Computed values

## cubic Y2O3 (Ia-3), interstitial O next to interstitial O, charge +1, spin 1/2, about C1 symmetry, nucleus: Y with 6 O at 2.16 to 2.32 Å, 2.3 Å from the atom with the most spin
DFT-HSE06 results
remark: the isotropic part lacks core polarization
⁸⁹Y isotropic hyperfine coupling constant: 2.92 MHz
anisotropic ⁸⁹Y hyperfine parameter b (A∥ = a + 2b): -0.13 MHz